Relaxed structures from a DFT study of the reaction Br* + H* → HBr(g) (recombinative desorption) at facing atoms of two dimer rows (Ge-Br and Ge-H) on otherwise clean Ge(001)-2×1

They can include metastable forms and reference structures, such as a clean host or a free molecule. Learned potentials proposed many of the starting structures, and made any amorphous part.

A slab (BrGe112H33), relaxed in r2SCAN+rVV10 with the first 64 atoms held:
146
Lattice="16.001 0 0 0 16.001 0 0 0 25" pbc="T T F"
H 2 0.829 6
H 6 0.829 6
H 10.001 0.829 6
H 14.001 0.829 6
H 2 3.171 6
H 6 3.171 6
H 10.001 3.171 6
H 14.001 3.171 6
H 2 4.829 6
H 6 4.829 6
H 10.001 4.829 6
H 14.001 4.829 6
H 2 7.171 6
H 6 7.171 6
H 10.001 7.171 6
H 14.001 7.171 6
H 2 8.83 6
H 6 8.83 6
H 10.001 8.83 6
H 14.001 8.83 6
H 2 11.172 6
H 6 11.172 6
H 10.001 11.172 6
H 14.001 11.172 6
H 2 12.83 6
H 6 12.83 6
H 10.001 12.83 6
H 14.001 12.83 6
H 2 15.172 6
H 6 15.172 6
H 10.001 15.172 6
H 14.001 15.172 6
Ge 2 2 7
Ge 6 2 7
Ge 10.001 2 7
Ge 14.001 2 7
Ge 2 6 7
Ge 6 6 7
Ge 10.001 6 7
Ge 14.001 6 7
Ge 2 10.001 7
Ge 6 10.001 7
Ge 10.001 10.001 7
Ge 14.001 10.001 7
Ge 2 14.001 7
Ge 6 14.001 7
Ge 10.001 14.001 7
Ge 14.001 14.001 7
Ge 0 2 8.414
Ge 4 2 8.414
Ge 8.001 2 8.414
Ge 12.001 2 8.414
Ge 0 6 8.414
Ge 4 6 8.414
Ge 8.001 6 8.414
Ge 12.001 6 8.414
Ge 0 10.001 8.414
Ge 4 10.001 8.414
Ge 8.001 10.001 8.414
Ge 12.001 10.001 8.414
Ge 0 14.001 8.414
Ge 4 14.001 8.414
Ge 8.001 14.001 8.414
Ge 12.001 14.001 8.414
Ge 4.009 -0.001 9.82
Ge 7.932 0 9.826
Ge 12.018 0 9.833
Ge 15.943 0 9.82
Ge 4.044 3.997 9.82
Ge 7.974 4.004 9.831
Ge 12.073 4.001 9.826
Ge 15.999 3.996 9.818
Ge 3.999 8 9.825
Ge 7.928 8.001 9.823
Ge 12.035 8 9.824
Ge 15.954 8.001 9.822
Ge 4.044 12.003 9.82
Ge 7.974 11.998 9.831
Ge 12.072 11.999 9.826
Ge 15.999 12.005 9.818
Ge 9.963 0 11.149
Ge 10.035 3.993 11.139
Ge 9.977 8 11.119
Ge 10.034 12.008 11.14
Ge 1.97 15.999 11.144
Ge 2.023 4.011 11.16
Ge 1.967 7.999 11.166
Ge 2.023 11.989 11.16
Ge 5.964 0 11.329
Ge 13.981 0 11.332
Ge 6.007 3.997 11.324
Ge 14.048 3.994 11.321
Ge 5.962 8 11.327
Ge 13.99 8.001 11.33
Ge 6.007 12.003 11.323
Ge 14.047 12.007 11.321
Ge 2 1.995 12.526
Ge 10.006 2.005 12.546
Ge 2.03 5.997 12.549
Ge 10.003 6.014 12.519
Ge 2.029 10.002 12.546
Ge 10.004 9.986 12.519
Ge 2 14.004 12.53
Ge 10.007 13.997 12.548
Ge 5.974 2 12.79
Ge 14.034 2 12.792
Ge 5.903 5.994 12.78
Ge 14.072 5.991 12.78
Ge 5.902 10.006 12.781
Ge 14.072 10.011 12.781
Ge 5.974 14 12.788
Ge 14.034 14.002 12.79
Ge 8.027 5.973 14.047
Ge 8.026 10.023 14.047
Ge 8.065 1.849 14.125
Ge 0.112 1.877 14.141
Ge 3.898 2.138 14.137
Ge 11.94 2.119 14.121
Ge 11.963 5.826 14.075
Ge 11.963 10.181 14.077
Ge 3.9 13.864 14.139
Ge 11.94 13.888 14.121
Ge 0.11 14.126 14.143
Ge 8.065 14.148 14.125
Ge 3.853 5.953 14.167
Ge 0.13 6.161 14.154
Ge 0.132 9.842 14.152
Ge 3.851 10.05 14.166
Ge 3.013 0.001 14.919
Ge 11.024 0.003 14.917
Ge 9.019 3.932 14.94
Ge 1.018 4.017 14.902
Ge 11.281 8.003 14.897
Ge 1.017 11.986 14.902
Ge 9.019 12.064 14.939
Ge 8.797 7.998 15.202
Ge 3.206 8.001 15.367
Ge 3.391 4.024 15.728
Ge 11.419 3.997 15.736
Ge 3.391 11.978 15.728
Ge 11.419 12.01 15.736
Ge 8.629 15.999 15.742
Ge 0.624 0.001 15.754
Ge 0.655 8.002 15.807
H 3.916 8.003 16.739
Br 8.325 8 17.494

A slab (BrGe112H33), relaxed in r2SCAN+rVV10 with the first 64 atoms held:
146
Lattice="16.001 0 0 0 16.001 0 0 0 25" pbc="T T F"
H 2 0.829 6
H 6 0.829 6
H 10.001 0.829 6
H 14.001 0.829 6
H 2 3.171 6
H 6 3.171 6
H 10.001 3.171 6
H 14.001 3.171 6
H 2 4.829 6
H 6 4.829 6
H 10.001 4.829 6
H 14.001 4.829 6
H 2 7.171 6
H 6 7.171 6
H 10.001 7.171 6
H 14.001 7.171 6
H 2 8.83 6
H 6 8.83 6
H 10.001 8.83 6
H 14.001 8.83 6
H 2 11.172 6
H 6 11.172 6
H 10.001 11.172 6
H 14.001 11.172 6
H 2 12.83 6
H 6 12.83 6
H 10.001 12.83 6
H 14.001 12.83 6
H 2 15.172 6
H 6 15.172 6
H 10.001 15.172 6
H 14.001 15.172 6
Ge 2 2 7
Ge 6 2 7
Ge 10.001 2 7
Ge 14.001 2 7
Ge 2 6 7
Ge 6 6 7
Ge 10.001 6 7
Ge 14.001 6 7
Ge 2 10.001 7
Ge 6 10.001 7
Ge 10.001 10.001 7
Ge 14.001 10.001 7
Ge 2 14.001 7
Ge 6 14.001 7
Ge 10.001 14.001 7
Ge 14.001 14.001 7
Ge 0 2 8.414
Ge 4 2 8.414
Ge 8.001 2 8.414
Ge 12.001 2 8.414
Ge 0 6 8.414
Ge 4 6 8.414
Ge 8.001 6 8.414
Ge 12.001 6 8.414
Ge 0 10.001 8.414
Ge 4 10.001 8.414
Ge 8.001 10.001 8.414
Ge 12.001 10.001 8.414
Ge 0 14.001 8.414
Ge 4 14.001 8.414
Ge 8.001 14.001 8.414
Ge 12.001 14.001 8.414
Ge 4.068 0 9.825
Ge 7.991 0 9.821
Ge 12.059 0 9.821
Ge 15.982 0 9.831
Ge 4.022 4.002 9.828
Ge 7.953 3.998 9.822
Ge 12.005 3.995 9.818
Ge 15.93 4.002 9.827
Ge 4.069 8 9.822
Ge 7.997 8.001 9.825
Ge 12.049 8 9.823
Ge 15.969 8.001 9.824
Ge 4.022 11.999 9.828
Ge 7.953 12.003 9.822
Ge 12.006 12.005 9.817
Ge 15.93 12 9.826
Ge 2.037 0.002 11.146
Ge 10.031 0 11.145
Ge 1.965 4 11.143
Ge 2.026 8.003 11.123
Ge 1.965 12.004 11.142
Ge 9.979 4.007 11.155
Ge 10.031 8 11.162
Ge 9.979 11.991 11.155
Ge 6.035 0 11.329
Ge 14.021 0 11.333
Ge 5.986 3.999 11.323
Ge 13.956 3.998 11.324
Ge 6.035 8 11.327
Ge 14.013 8 11.332
Ge 5.986 12.003 11.323
Ge 13.956 12.003 11.323
Ge 1.994 2.005 12.542
Ge 10 1.997 12.531
Ge 1.998 6.017 12.524
Ge 9.977 5.996 12.54
Ge 1.998 9.989 12.523
Ge 9.976 10.004 12.542
Ge 1.994 13.999 12.54
Ge 10 14.002 12.527
Ge 6.023 2.001 12.787
Ge 13.97 2.001 12.791
Ge 6.074 5.995 12.781
Ge 13.936 5.992 12.787
Ge 6.073 10.006 12.78
Ge 13.935 10.007 12.784
Ge 6.023 14 12.789
Ge 13.969 13.999 12.792
Ge 3.931 1.856 14.121
Ge 11.892 1.879 14.144
Ge 0.065 2.114 14.12
Ge 8.098 2.14 14.139
Ge 0.043 5.827 14.091
Ge 8.135 5.922 14.141
Ge 3.961 6.008 14.064
Ge 3.96 9.996 14.063
Ge 8.133 10.079 14.142
Ge 0.043 10.162 14.087
Ge 0.065 13.877 14.12
Ge 8.101 13.861 14.136
Ge 3.93 14.148 14.12
Ge 11.889 14.123 14.141
Ge 11.87 6.159 14.155
Ge 11.87 9.842 14.156
Ge 8.985 0.001 14.915
Ge 2.985 3.946 14.933
Ge 10.979 4.016 14.905
Ge 0.764 7.995 14.911
Ge 10.978 11.986 14.904
Ge 2.984 12.057 14.933
Ge 0.978 15.996 14.913
Ge 3.237 8.002 15.289
Ge 8.818 8 15.282
Ge 3.374 0.001 15.74
Ge 11.373 0 15.75
Ge 0.59 3.989 15.737
Ge 8.601 4.024 15.739
Ge 0.588 12.002 15.736
Ge 8.601 11.978 15.738
Ge 11.356 8.001 15.823
H 3.591 8.002 16.781
Br 7.668 7.998 17.359

A slab (BrGe112H35), relaxed in r2SCAN+rVV10 with the first 64 atoms held:
148
Lattice="16.001 0 0 0 16.001 0 0 0 25" pbc="T T F"
H 2 0.829 6
H 6 0.829 6
H 10.001 0.829 6
H 14.001 0.829 6
H 2 3.171 6
H 6 3.171 6
H 10.001 3.171 6
H 14.001 3.171 6
H 2 4.829 6
H 6 4.829 6
H 10.001 4.829 6
H 14.001 4.829 6
H 2 7.171 6
H 6 7.171 6
H 10.001 7.171 6
H 14.001 7.171 6
H 2 8.83 6
H 6 8.83 6
H 10.001 8.83 6
H 14.001 8.83 6
H 2 11.172 6
H 6 11.172 6
H 10.001 11.172 6
H 14.001 11.172 6
H 2 12.83 6
H 6 12.83 6
H 10.001 12.83 6
H 14.001 12.83 6
H 2 15.172 6
H 6 15.172 6
H 10.001 15.172 6
H 14.001 15.172 6
Ge 2 2 7
Ge 6 2 7
Ge 10.001 2 7
Ge 14.001 2 7
Ge 2 6 7
Ge 6 6 7
Ge 10.001 6 7
Ge 14.001 6 7
Ge 2 10.001 7
Ge 6 10.001 7
Ge 10.001 10.001 7
Ge 14.001 10.001 7
Ge 2 14.001 7
Ge 6 14.001 7
Ge 10.001 14.001 7
Ge 14.001 14.001 7
Ge 0 2 8.414
Ge 4 2 8.414
Ge 8.001 2 8.414
Ge 12.001 2 8.414
Ge 0 6 8.414
Ge 4 6 8.414
Ge 8.001 6 8.414
Ge 12.001 6 8.414
Ge 0 10.001 8.414
Ge 4 10.001 8.414
Ge 8.001 10.001 8.414
Ge 12.001 10.001 8.414
Ge 0 14.001 8.414
Ge 4 14.001 8.414
Ge 8.001 14.001 8.414
Ge 12.001 14.001 8.414
Ge 4.063 0 9.825
Ge 7.989 0 9.829
Ge 12.062 0 9.825
Ge 15.988 0 9.83
Ge 4.016 3.997 9.82
Ge 7.946 3.999 9.823
Ge 12.019 3.997 9.822
Ge 15.946 3.998 9.822
Ge 4.05 8 9.823
Ge 7.981 8.001 9.823
Ge 12.052 8 9.825
Ge 15.98 8.001 9.823
Ge 4.017 12.004 9.82
Ge 7.946 12.003 9.823
Ge 12.02 12.003 9.821
Ge 15.946 12.004 9.822
Ge 1.977 4.002 11.142
Ge 9.979 4 11.143
Ge 2.02 8.001 11.145
Ge 10.02 8 11.148
Ge 1.977 11.999 11.142
Ge 9.98 11.998 11.142
Ge 2.035 0.001 11.153
Ge 10.035 -0.001 11.155
Ge 6.028 0 11.334
Ge 14.026 0 11.335
Ge 5.973 3.997 11.321
Ge 13.977 4 11.325
Ge 6.018 8.001 11.324
Ge 14.017 8.001 11.328
Ge 5.973 12.005 11.322
Ge 13.977 12.002 11.325
Ge 1.992 2.006 12.539
Ge 9.992 2.004 12.543
Ge 1.961 5.994 12.514
Ge 9.964 5.993 12.518
Ge 1.96 10.008 12.515
Ge 9.964 10.007 12.52
Ge 1.993 13.997 12.536
Ge 9.993 13.994 12.539
Ge 5.996 2.003 12.792
Ge 13.995 2.004 12.793
Ge 6.019 5.994 12.779
Ge 14.03 5.995 12.787
Ge 6.018 10.008 12.779
Ge 14.029 10.007 12.787
Ge 5.997 13.998 12.794
Ge 13.995 13.998 12.794
Ge 3.91 1.862 14.136
Ge 11.909 1.863 14.14
Ge 0.077 2.13 14.135
Ge 8.077 2.134 14.141
Ge 0.119 5.908 14.124
Ge 8.105 5.874 14.116
Ge 3.901 6.029 14.065
Ge 11.909 6.022 14.071
Ge 3.901 9.973 14.065
Ge 11.908 9.981 14.071
Ge 0.118 10.091 14.124
Ge 8.104 10.129 14.117
Ge 0.079 13.869 14.133
Ge 8.081 13.868 14.138
Ge 3.909 14.14 14.134
Ge 11.907 14.141 14.137
Ge 0.98 -0.001 14.914
Ge 8.979 0.002 14.919
Ge 2.954 3.957 14.937
Ge 10.948 3.955 14.946
Ge 2.954 12.045 14.938
Ge 10.949 12.048 14.947
Ge 8.672 8.001 15.225
Ge 0.673 8 15.293
Ge 3.167 8.001 15.333
Ge 11.175 8.002 15.329
Ge 3.371 0 15.746
Ge 0.571 4.017 15.739
Ge 0.57 11.984 15.738
Ge 11.369 0.001 15.75
Ge 8.565 4.013 15.763
Ge 8.564 11.99 15.764
H 0.206 7.999 16.76
H 3.759 8.001 16.75
H 11.706 8.002 16.77
Br 7.905 7.998 17.449

A slab (BrGe112H33), relaxed in r2SCAN+rVV10 with the first 64 atoms held:
146
Lattice="16.001 0 0 0 16.001 0 0 0 25" pbc="T T F"
H 2 0.829 6
H 6 0.829 6
H 10.001 0.829 6
H 14.001 0.829 6
H 2 3.171 6
H 6 3.171 6
H 10.001 3.171 6
H 14.001 3.171 6
H 2 4.829 6
H 6 4.829 6
H 10.001 4.829 6
H 14.001 4.829 6
H 2 7.171 6
H 6 7.171 6
H 10.001 7.171 6
H 14.001 7.171 6
H 2 8.83 6
H 6 8.83 6
H 10.001 8.83 6
H 14.001 8.83 6
H 2 11.172 6
H 6 11.172 6
H 10.001 11.172 6
H 14.001 11.172 6
H 2 12.83 6
H 6 12.83 6
H 10.001 12.83 6
H 14.001 12.83 6
H 2 15.172 6
H 6 15.172 6
H 10.001 15.172 6
H 14.001 15.172 6
Ge 2 2 7
Ge 6 2 7
Ge 10.001 2 7
Ge 14.001 2 7
Ge 2 6 7
Ge 6 6 7
Ge 10.001 6 7
Ge 14.001 6 7
Ge 2 10.001 7
Ge 6 10.001 7
Ge 10.001 10.001 7
Ge 14.001 10.001 7
Ge 2 14.001 7
Ge 6 14.001 7
Ge 10.001 14.001 7
Ge 14.001 14.001 7
Ge 0 2 8.414
Ge 4 2 8.414
Ge 8.001 2 8.414
Ge 12.001 2 8.414
Ge 0 6 8.414
Ge 4 6 8.414
Ge 8.001 6 8.414
Ge 12.001 6 8.414
Ge 0 10.001 8.414
Ge 4 10.001 8.414
Ge 8.001 10.001 8.414
Ge 12.001 10.001 8.414
Ge 0 14.001 8.414
Ge 4 14.001 8.414
Ge 8.001 14.001 8.414
Ge 12.001 14.001 8.414
Ge 4.063 0 9.824
Ge 7.987 0 9.829
Ge 12.062 0 9.824
Ge 15.988 0 9.827
Ge 4.014 3.997 9.82
Ge 7.945 4 9.823
Ge 12.018 3.998 9.822
Ge 15.948 3.999 9.825
Ge 4.049 8 9.825
Ge 7.978 8.001 9.824
Ge 12.052 8 9.826
Ge 15.981 8.001 9.824
Ge 4.015 12.004 9.82
Ge 7.946 12.002 9.823
Ge 12.018 12.002 9.821
Ge 15.948 12.002 9.824
Ge 2.034 0.001 11.148
Ge 9.98 4 11.147
Ge 10.02 7.999 11.148
Ge 9.981 11.997 11.146
Ge 10.034 -0.001 11.151
Ge 1.976 4.003 11.15
Ge 2.018 8.002 11.15
Ge 1.977 11.999 11.15
Ge 6.027 0 11.333
Ge 14.027 0.001 11.331
Ge 5.971 3.994 11.318
Ge 13.976 3.996 11.323
Ge 6.016 8.001 11.328
Ge 14.019 8.001 11.328
Ge 5.971 12.008 11.318
Ge 13.976 12.006 11.322
Ge 1.994 2.002 12.537
Ge 9.994 2 12.541
Ge 1.969 6.002 12.528
Ge 9.953 6 12.527
Ge 1.97 10.001 12.53
Ge 9.952 9.998 12.527
Ge 1.994 14.002 12.535
Ge 9.994 13.996 12.537
Ge 5.994 2.002 12.792
Ge 13.995 2.001 12.79
Ge 6.013 5.988 12.776
Ge 14.029 5.995 12.785
Ge 6.012 10.014 12.775
Ge 14.028 10.008 12.783
Ge 5.995 14 12.793
Ge 13.995 14.001 12.791
Ge 3.909 1.857 14.135
Ge 11.91 1.862 14.136
Ge 0.078 2.126 14.129
Ge 8.077 2.135 14.136
Ge 0.107 5.905 14.13
Ge 8.09 5.869 14.118
Ge 3.91 6.027 14.08
Ge 11.918 6.035 14.076
Ge 3.911 9.974 14.082
Ge 11.916 9.971 14.075
Ge 0.105 10.096 14.13
Ge 8.089 10.134 14.118
Ge 0.079 13.875 14.128
Ge 8.081 13.868 14.133
Ge 3.907 14.143 14.133
Ge 11.908 14.144 14.134
Ge 0.98 0 14.916
Ge 8.978 0.002 14.914
Ge 2.953 3.952 14.931
Ge 10.958 3.96 14.932
Ge 2.953 12.048 14.933
Ge 10.956 12.047 14.931
Ge 8.642 8.001 15.218
Ge 0.654 8.001 15.315
Ge 3.159 8 15.34
Ge 11.176 8.003 15.364
Ge 11.368 0.002 15.747
Ge 0.571 4.008 15.732
Ge 0.57 11.992 15.733
Ge 3.37 -0.001 15.751
Ge 8.573 4.01 15.758
Ge 8.573 11.994 15.758
H 3.763 8 16.753
Br 7.813 7.999 17.42
